Calculated properties

tetragonal ScIrRhAl (I-4m2, No. 119) / DFT (r2SCAN) / electronic density of states near the Fermi level (within about 0.4 eV): 0.201 states/eV per atom / highest Γ-point phonon frequency of the simulation cell: 349.6 1/cm
tetragonal CdSiBi2 (I-42d, No. 122), -2% strain applied along the [100] axis / DFT (PBEsol) / calculated energy gap: 0.00 eV
tetragonal MgCdS2 (I4_1/amd, No. 141) / DFT (PBEsol) / V/N: 18.7 Å3/atom
tetragonal PtIrSi (P4/nmm, No. 129) / r2SCAN-L / V/N: 15.3 Å3/atom
orthorhombic TiAgInSn (Pmmm, No. 47) / OFR2 / electronic density of states near the Fermi level (within about 0.2 eV): 0.482 states/eV per atom / mean carrier speed at the Fermi energy: 4.583 10⁵ m/s
RbLiCdO2 (C2/m), +2% biaxial strain in the (001) plane / DFT (r2SCAN) / d_max from Li to its first coordination shell: 2.088 Å / strain perpendicular to the (001) plane: -1.645 %
rhombohedral SrCaAuGa (R3m, No. 160) / SevenNet-l3i5 (machine-learned potential) / isotropic shear modulus μ (Hill approximation): 9.49 GPa / polycrystalline Young's modulus (Hill): 25.62 GPa / elastic modulus C11: 69.77 GPa / elastic modulus C12: 37.96 GPa / elastic modulus C13: 15.89 GPa / elastic modulus C33: 24.71 GPa
monoclinic MgCdZnTe3 (Cm, No. 8) / PET-OMat-S (machine-learned potential) / V/N: 33.5 Å3/atom
monoclinic Ag2Ga2STe3 (C2, No. 5) / hybrid DFT (HSE06) / shortest Ga nearest-neighbour distance: 2.329 Å / d_max from Ga to its first coordination shell: 2.638 Å
tetragonal Ni5GeGa (P4/mmm, No. 123) / DFT (r2SCAN) / V/N: 12.0 Å3/atom
monoclinic Y2H2SOSe2 (Pm, No. 6) / hybrid DFT (HSE06) / calculated energy gap: 2.61 eV
rhombohedral BaLa2Mn (R3m, No. 160) / MACE-MPA-0 (machine-learned potential) (remark: without LO-TO splitting) / highest phonon wavenumber at q = 0 (without LO–TO splitting): 107 1/cm
tetragonal Na2MgSiTe4 (I-42m, No. 121) / LDA+SOC (remark: without LO-TO splitting) / highest phonon wavenumber at q = 0 (without LO–TO splitting): 343 1/cm
monoclinic Sr4TeSI2 (P2/m, No. 10) / hybrid DFT (HSE06) / V/N: 34.8 Å3/atom
ZrVC (C2/m) / DFT (PBEsol) / E_f: -0.55 eV per atom
Pb2AlNbO6 (I4/m) / Hartree-Fock / elastic-constant Debye temperature TD: 495.9 K
CrB-type YGe (Cmcm), -2.4% uniaxial strain along [100] / MS-B86bl (remark: doubtful) / elastic strain energy: 4.772 meV atom⁻¹
zinc-blende InP (F-43m) / HSEsol / calculated min. direct gap: 1.257 eV; vs experimental value: band gap 1.35 eV (sphalerite, at Γ)
hexagonal NaAlAsH (P6_3mc, No. 186), under 12 GPa pressure / PBE0 / lowest zone-center optical phonon frequency (negative if imaginary): 92.10 1/cm
W5Cu (Cmmm) / OFR2 / electronic density of states near the Fermi level (within about 0.4 eV): 0.839 states/eV per atom
CuGaSiO4 (Imma), on the lattice of CuInSiO4 / HSE12s / calculated min. direct gap: 1.310 eV
trigonal TiSnTaS6 (P3m1, No. 156) / r2SCAN+rVV10 / E_f: -1.12 eV per atom
monoclinic Li2ZnSnSe2Te2 (C2, No. 5) / DFT (r2SCAN) / V/N: 27.6 Å3/atom
tetragonal Mn2FeIn (P4/mmm, No. 123) / HISS (remark: doubtful) / V/N: 17.3 Å3/atom